Computed values

| crystal | space group | case | functional | remark | average electron effective mass [mₑ] |
|---|---|---|---|---|---|
| hexagonal ordered Li3P0.5As0.5 | P-6m2 | under biaxial strain of +3% in the (10-10) plane | PBE | - | 0.31 |
| tetragonal ordered Ba0.5Sr0.5ZrO3 | P4/mmm | - | PBEsol | - | 0.49 |
| monoclinic Zn2HfSnN4 | Pc | - | PBE | - | 0.21 |
| monoclinic ordered Y3Sc0.5In0.5N4 | P2/m | - | PBE | - | 0.24 |
| tetragonal ordered Sr0.5Ba0.5HfO3 | P4/mmm | - | PBEsol | - | 0.46 |
| SnSSe | - | sheet | r2SCAN+D3(BJ) | - | 0.34 |
| trigonal Ga3P2As | P3m1 | - | GLLB-SC | doubtful | 0.20 |
| tetragonal ordered SrHf0.5Ti0.5O3 | I4/m | same cell size and shape as Sr2HfZrO6 | LDA+U | - | 0.78 |
| rhombohedral Sc2PbSnO6 | R3 | - | PBEsol | - | 0.75 |
| AlN (aluminium nitride) | - | - | PBEsol | - | 0.30 |
| Cd2MnZnTe4 | Cm | - | PBE | - | 1.19 |
| trigonal TiSiO4 (titanium orthosilicate) | P-3m1 | under 2 GPa pressure | LDA | - | 1.17 |